First-principles data

| Formula | Space group | System | Functional | Surface energy [J/m2] |
|---|---|---|---|---|
| Mg1 O3 Zn2 (11-20) | P3m1 | film thickness 9.6 Å | DFT-LDA | 1.36 |
| Ba2 O4 Sn1 (001) | I4/mmm | film thickness 20.2 Å | MACE-MPA-0 (machine-learned potential) | 0.52 |
| ordered KBeAs0.5P0.5 (11-20) | P-6m2 | film thickness 5.7 Å | PET-MAD-S 1.6 (machine-learned potential) | 0.63 |
| Fe2 Mn1 (001) | Fmmm | film thickness 17.8 Å | MEAM (force field) | 2.31 |
| β-SnF2 (001) | - | film thickness 16.3 Å | PET-MAD-S 1.6 (machine-learned potential) | 0.15 |
| Ir1 Pd1 (10-11) | R-3m | film thickness 9.4 Å | DFT (PBEsol) | 2.33 |
| Mg1 S1 Se1 Sn1 (11-20) | R3m | film thickness 7.8 Å | MACE-MPA-0 (machine-learned potential) | 0.26 |
| ordered Sc0.5Al0.5N (110) | P4/mmm | film thickness 6.4 Å | r2SCAN meta-GGA | 1.16 |